Simulation summary

## Y4Bi3Sb (Pm-3m, No. 221)
PBEsol results
computed band-gap energy: 0.0 eV

## MgCdSn2P4 (I-4, No. 82)
PBEsol results
a: 5.890 Å
lattice parameter c: 11.50 Å
ρ: 4.145 g/cm3
average nearest-neighbor distance: 2.524 Å

## Ni2In-type Mn2Sn, -1% axial strain in the [1-100] direction
PBE results
electronic density of states near the Fermi level (within about 0.2 eV): 0.633 states/eV per atom
near-EF spin polarization: -6.18 %
highest spin magnetic moment among all atomic sites: 3.018 μ_B
total energy per atom referenced to zero strain: 0.684 meV atom⁻¹
uniaxial stress (tension positive): -1.351 GPa

## Hf2Ti3CN4 (R-3m, No. 166)
r²SCAN results
volume per atom: 11 Å³/atom

## CaCdO2 (P4/mmm, No. 123)
PBEsol results
maximum phonon frequency at Γ (simulation cell): 396.2 1/cm

## Nb2MoRu3Si3 (Amm2, No. 38)
r²SCAN results
electronic density of states near the Fermi level (within about 0.2 eV): 0.652 states/eV per atom

## magnesium germanium arsenide (Pna21, No. 33)
PET-OMat-S+D3(BJ) (machine-learned potential) results
remark: without LO-TO splitting
ω_max(Γ): 300 1/cm

## BiMnS3 (C2/m, No. 12), under biaxial strain of +1.5% in the (010) plane
rev-vdW-DF2 results
highest spin magnetic moment among all atomic sites: 2.585 μ_B
total energy per atom referenced to zero strain: 1.371 meV atom⁻¹
average in-plane stress (tensile positive): 0.763 GPa

## Pb3ZrTi2O9 (Pm)
PBEsol results
shortest Ti–neighbor distance in the first coordination shell: 1.751 Å

## Mn2AsBr (P3m1, No. 156), pressurized to 3 GPa
HSE06 results
computed band-gap energy: 0.0 eV

## Ge3C (P3m1, No. 156)
GFN1-xTB (tight binding) results
remark: without LO-TO splitting
ω_max(Γ): 499 1/cm

## W2Ta3 (Fmmm, No. 69), -3% axial strain in the [100] direction
EAM (force field) results
total energy per atom referenced to zero strain: 10.12 meV atom⁻¹
uniaxial stress (tension positive): -6.274 GPa